{"compound": "La2Ir5PtCd", "space_group": "Cm", "method": "vdW-DF-cx", "D(E) averaged from about 0.2 eV below to about 0.2 eV above E_F [states/eV per atom]": 0.897}
{"compound": "TiZnCd2", "space_group": "P4/mmm", "system": "on the lattice of TiZnIn2", "method": "HSE06", "D(E) averaged from about 0.2 eV below to about 0.2 eV above E_F [states/eV per atom]": 0.353, "spin polarization around the Fermi energy [%]": -35.02, "maximum atom-resolved spin moment [μ_B]": 1.697}
{"compound": "CdHgZnTe3", "space_group": "I4mm, #107", "system": "external pressure of 1 GPa", "method": "PBEsol+D3(BJ)", "D(E) averaged from about 0.2 eV below to about 0.2 eV above E_F [states/eV per atom]": 0.485}
{"compound": "Sn4HgSe2Te3", "space_group": "R3m", "method": "MS1", "D(E) averaged from about 0.2 eV below to about 0.2 eV above E_F [states/eV per atom]": 0.172}
{"compound": "η-AuSn4", "space_group": "Ccce, #68", "method": "vdW-DF3-opt2", "D(E) averaged from about 0.2 eV below to about 0.2 eV above E_F [states/eV per atom]": 0.454}
{"compound": "In2BiS", "space_group": "P4/mmm, #123", "method": "HISS", "D(E) averaged from about 0.2 eV below to about 0.2 eV above E_F [states/eV per atom]": 0.271, "mean Fermi velocity ⟨v_F⟩ [10⁵ m/s]": 11.47}
{"compound": "Fe3SnGe", "space_group": "R-3m, #166", "system": "↑↑ spin arrangement", "method": "PBEsol+SOC", "D(E) averaged from about 0.2 eV below to about 0.2 eV above E_F [states/eV per atom]": 0.601, "maximum atom-resolved spin moment [μ_B]": 1.954, "maximum absolute m_orb over all atomic sites [μ_B]": 0.054}
{"compound": "Y2Sc2O", "space_group": "P4/mmm, #123", "method": "r2SCAN", "D(E) averaged from about 0.2 eV below to about 0.2 eV above E_F [states/eV per atom]": 1.040}
{"compound": "Yb3InC", "space_group": "Pm-3m, #221", "system": "uniaxially strained by -0.5% along [111]", "method": "r2SCAN", "D(E) averaged from about 0.2 eV below to about 0.2 eV above E_F [states/eV per atom]": 1.388, "energy difference ΔE with respect to the unstrained lattice [meV atom⁻¹]": 0.125, "longitudinal stress in uniaxial tension (+) or compression (−) [GPa]": -0.292}
{"compound": "WP2", "space_group": "Cmc21", "system": "+1.2% shear strain between [100] and [001]", "method": "PBEsol", "D(E) averaged from about 0.2 eV below to about 0.2 eV above E_F [states/eV per atom]": 0.182, "energy difference ΔE with respect to the unstrained lattice [meV atom⁻¹]": 1.073, "shearing stress (τ) [GPa]": 1.958}
{"compound": "Ga2AlP2As", "space_group": "I4/mmm, #139", "method": "BEEF-vdW", "D(E) averaged from about 0.2 eV below to about 0.2 eV above E_F [states/eV per atom]": 0.517}
{"compound": "Ru3Ir", "space_group": "Immm, #71", "system": "at the lattice parameters of Fe3Ir", "method": "PBEsol", "D(E) averaged from about 0.2 eV below to about 0.2 eV above E_F [states/eV per atom]": 1.532, "mean Fermi velocity ⟨v_F⟩ [10⁵ m/s]": 3.616}
{"compound": "Ga5N4P", "space_group": "R3m, #160", "method": "r2SCAN", "D(E) averaged from about 0.2 eV below to about 0.2 eV above E_F [states/eV per atom]": 0.045}
{"compound": "Mg2ScWO6", "space_group": "R3, #146", "method": "WC", "D(E) averaged from about 0.2 eV below to about 0.2 eV above E_F [states/eV per atom]": 0.659}
{"compound": "Au2CuSn4", "space_group": "R-3m", "method": "HSE06", "remark": "doubtful: the k-mesh, or the interpolation on it, may be too coarse", "D(E) averaged from about 0.2 eV below to about 0.2 eV above E_F [states/eV per atom]": 0.356}
{"compound": "VC", "space_group": "Cmcm, #63", "system": "at the lattice parameters of VB", "method": "r2SCAN", "D(E) averaged from about 0.2 eV below to about 0.2 eV above E_F [states/eV per atom]": 0.714, "mean Fermi velocity ⟨v_F⟩ [10⁵ m/s]": 3.977}
{"compound": "TaMo6", "space_group": "R-3m, #166", "method": "PBEsol", "D(E) averaged from about 0.2 eV below to about 0.2 eV above E_F [states/eV per atom]": 0.504, "energy per atom referenced to the I4/mmm structure [meV atom⁻¹]": 2.07}
{"compound": "In3BN2As2", "space_group": "Pmm2", "method": "HSE06", "D(E) averaged from about 0.2 eV below to about 0.2 eV above E_F [states/eV per atom]": 0.312}
{"compound": "La4Pt3Au", "space_group": "Pmm2, #25", "method": "LDA+SOC", "D(E) averaged from about 0.2 eV below to about 0.2 eV above E_F [states/eV per atom]": 0.749}
{"compound": "CSn4", "space_group": "I41/amd, #141", "method": "HSEsol", "remark": "doubtful", "D(E) averaged from about 0.2 eV below to about 0.2 eV above E_F [states/eV per atom]": 0.149}
{"compound": "Hf5AlRh4", "space_group": "P4/mmm, #123", "system": "external pressure of 1.5 GPa", "method": "PBEsol", "D(E) averaged from about 0.2 eV below to about 0.2 eV above E_F [states/eV per atom]": 0.787}
{"compound": "CoAu5", "space_group": "P4/mmm, #123", "system": "+1.5% biaxial (001) strain at constant perpendicular cell length", "method": "r2SCAN+rVV10", "remark": "doubtful: the run may have ended in a false, metastable or unconverged electronic or spin state", "D(E) averaged from about 0.2 eV below to about 0.2 eV above E_F [states/eV per atom]": 0.686, "spin polarization around the Fermi energy [%]": -62.71, "maximum atom-resolved spin moment [μ_B]": 2.103, "energy difference ΔE with respect to the unstrained lattice [meV atom⁻¹]": 35.80, "average in-plane stress (tensile positive) [GPa]": 4.929}
{"compound": "Lu4CuIn3", "space_group": "P4/mmm, #123", "system": "+0.8% (001) biaxial strain", "method": "r2SCAN", "remark": "doubtful", "D(E) averaged from about 0.2 eV below to about 0.2 eV above E_F [states/eV per atom]": 0.594, "energy difference ΔE with respect to the unstrained lattice [meV atom⁻¹]": 0.542}
{"compound": "rocksalt LuBi", "system": "uniaxially strained by -0.5% along [001]", "method": "PBEsol", "D(E) averaged from about 0.2 eV below to about 0.2 eV above E_F [states/eV per atom]": 0.153, "mean Fermi velocity ⟨v_F⟩ [10⁵ m/s]": 7.673, "energy difference ΔE with respect to the unstrained lattice [meV atom⁻¹]": 0.401, "longitudinal stress in uniaxial tension (+) or compression (−) [GPa]": -0.768}